Calculated properties

PW6B95-D3(BJ)//ωB97X-D3(BJ) gives the gas-phase ligand exchange SiH(CH2CH3)2(CH3) + Zn(C2H5)2 → SiH(CH2CH3)3 + Zn(C2H5)(CH3) (remark: not checked against measurements) a H(products) − H(reactants) at 298 K of -9.1 kJ/mol.
ωB97M-V//ωB97X-D3(BJ) predicts that the gas-phase protolysis TaF4I + HI → TaF3I2 + HF (remark: this method missed its lab check on transition metals' reaction enthalpies) has a H(products) − H(reactants) at 298 K of 52.3 kJ/mol, a reaction free energy ΔG at 100 °C and 1 bar of 54.9 kJ/mol, a reaction free energy ΔG at 200 °C and 1 bar of 55.7 kJ/mol, a reaction free energy ΔG at 300 °C and 1 bar of 56.6 kJ/mol and a reaction free energy ΔG at 400 °C and 1 bar of 57.5 kJ/mol.
CCSD(T)//ωB97X-D3(BJ) predicts that gas-phase ligand exchange between TaH2Br3 and AlH3 to form TaH3Br2 and AlH2Br (remark: not checked against measurements) has a H(products) − H(reactants) at 298 K of -9.5 kJ/mol.
CCSD(T)//ωB97X-D3(BJ) predicts that the gas-phase reaction NbF5 + HBr → NbBrF4 + HF (remark: the same calculation in ωB97M-V missed its lab check on transition metals' reaction enthalpies) has a H(products) − H(reactants) at 298 K of 26.5 kJ/mol.
CCSD(T)//ωB97X-D3(BJ) predicts that the gas-phase reaction Ta(CH3)3Cl2 + CH3CH2OH → Ta(CH3CH2O)(CH3)2Cl2 + CH4 (remark: the same calculation in ωB97M-V missed its lab check on transition metals' reaction enthalpies) has a H(products) − H(reactants) at 298 K of -184.2 kJ/mol.
r2SCAN-D4//ωB97X-D3(BJ) gives the gas-phase reaction AlH2(CH3) + H2 → AlH3 + CH4 a H(products) − H(reactants) at 298 K of -9.4 kJ/mol.
PBE0-D3(BJ)//ωB97X-D3(BJ) predicts that gas-phase ligand exchange between W(CH3)3Cl3 and Al(CH3)3 to form W(CH3)4Cl2 and Al(CH3)2Cl (remark: not checked against measurements) has a H(products) − H(reactants) at 298 K of -56.9 kJ/mol.
ωB97M-V//ωB97X-D3(BJ) gives the gas-phase reaction Ga(C2H5)2(OH) + H2O → Ga(C2H5)(OH)2 + C2H6 a H(products) − H(reactants) at 298 K of -81.6 kJ/mol, a reaction free energy ΔG at 100 °C and 1 bar of -81.4 kJ/mol, a reaction free energy ΔG at 200 °C and 1 bar of -81.7 kJ/mol, a reaction free energy ΔG at 300 °C and 1 bar of -82.0 kJ/mol and a reaction free energy ΔG at 400 °C and 1 bar of -82.3 kJ/mol.
PW6B95-D3(BJ)//ωB97X-D3(BJ) gives gas-phase ligand exchange between SiCl2(CH2CH3)2 and Zn(C2H5)2 to form SiCl(CH2CH3)3 and Zn(C2H5)Cl (remark: not checked against measurements) a H(products) − H(reactants) at 298 K of -68.0 kJ/mol.
r2SCAN-D4//ωB97X-D3(BJ) predicts that the gas-phase reaction Hf(NH2)2Cl2 + NH3 → Hf(NH2)3Cl + HCl (remark: the same calculation in ωB97M-V missed its lab check on transition metals' reaction enthalpies) has a H(products) − H(reactants) at 298 K of 96.0 kJ/mol.
PW6B95-D3(BJ)//ωB97X-D3(BJ) gives the gas-phase protolysis Rh(acac)(cod) + CH3CH(CH3)OH → Rh(CH3CH(CH3)O)(cod) + Hacac (Hacac: acetylacetone (enol), acac: acetylacetonate, cod: 1,5-cyclooctadiene) (remark: the same calculation in ωB97M-V missed its lab check on transition metals' reaction enthalpies) a H(products) − H(reactants) at 298 K of 123.2 kJ/mol.
PW6B95-D3(BJ)//ωB97X-D3(BJ) gives the gas-phase insertion Pt(CH3)3Cp + SiF2 → Pt(SiF2CH3)(CH3)2Cp (remark: the same calculation in ωB97M-V missed its lab check on transition metals' reaction enthalpies) a H(products) − H(reactants) at 298 K of -284.1 kJ/mol.